ZrO2 (polar orthorhombic Pca2₁) doped with Gd on 6.25% of the cation sublattice and charge-balanced by vacancies on 1.56% of O sites, (001) epitaxial film, biaxial strain of -2%, alloy modelled by one Zr30Gd2O63 SQS, spatially uniform switching where the spacer layers turn polar and the polar layers turn into spacers
functional: r2SCAN+rVV10
remark: not checked against measurements
barrier height for polarization switching: 25.4 meV per formula unit
energy of the switched state relative to the initial state, with the dopant sites unchanged: 13.6 meV per formula unit
half the switched polarization along c: 52.4 μC cm⁻²

fragmentation of a free In(CF3) molecule into In⁺ + CF3⁻ by inelastic electron scattering
functional: ωB97M-V//ωB97X-D3(BJ)
remark: not checked against measurements
0 K thermochemical threshold energy: 6.43 eV

amorphous Al2O3 with 7.2 OH per nm², Ge atom (bonded to 4 Cl, and to O of the surface) of intact adsorbed GeCl4, coverage 0.90 per nm²
functional: r2SCAN ΔSCF on r2SCAN+rVV10 geometries
remark: not checked against measurements; one small patch, and a learned potential made the glass; the surface is metastable, as it has a lower form; a 3p hole stands in for the 3d one; a bond of the surface opens
Ge 3d5/2 core-level shift with respect to Ge bound to 4 Cl atoms in gaseous GeCl4: -1.90 eV
Ge 3d5/2 BE shift, initial-state part (reference: Ge bonded to 4 Cl in gas-phase GeCl4): -0.91 eV
final-state relaxation contribution to the Ge 3d5/2 chemical shift from germanium bonded to 4 chlorine atoms in the free GeCl4 molecule: -0.99 eV

polar o-ZrO2 with 18.8% of the cations replaced by Sn, stress-free, single Zr26Sn6O64 special quasirandom structure, collective polarization reversal through the Pbcm intermediate with oxygen crossing the cation planes
functional: r2SCAN+rVV10
average volume per cation in the transition-state structure: 32.97 Å³
calculated electronic band gap (at the transition state): 3.91 eV

gas-phase ion-pair formation e⁻ + SnCl4(NHMe2) → SnCl3(NHMe2)⁺ + Cl⁻ + e⁻
functional: r2SCAN-D4//ωB97X-D3(BJ)
remark: not checked against measurements
0 K thermochemical threshold energy: 6.55 eV

La2Zn3Ge6 (Cmcm), r2SCAN structure, axes c < a < b
functional: GGA-PBEsol
average carrier speed at the Fermi level: 5.04 ×10⁵ m/s

first intermediate of the wet-etch step in which aqueous HF breaks the Si-N bond of the silicon nitride cluster Si(NH2)2F-NHSiH3, 1 further explicit water, etchant at 1 mol/L, associative path; at this point: adduct
functional: B3LYP-D4/C-PCM
Si–N distance to the leaving group: 1.724 Å

the gas-phase dissociative ionization e⁻ + WSCl2 → WSCl⁺ + Cl + 2 e⁻
functional: ωB97M-V//ωB97X-D3(BJ)
remark: not checked against measurements; a ground state's spin is unsure
0 K thermochemical threshold energy: 12.84 eV